a-InGaZnO₄ (low density, 5.53 g/cc), Ga atom (bonded to 4 O at 1.80 to 1.91 Å), sample 1, generated by quenching, no defect introduced by LAK on r2SCAN geometries (remark: such values missed their lab check; a learned potential made the glass) → NQCC C_Q for Ga-71 19.6 MHz
amorphous Ga₂O₃, Ga atom (bonded to 4 O at 1.80 to 1.85 Å) (the lower in coupling of 2 such), sample 4, generated by quenching, no defect introduced by HSE06 on r2SCAN geometries (remark: such values missed their lab check; a learned potential made the glass) → NQCC C_Q for Ga-71 -6.8 MHz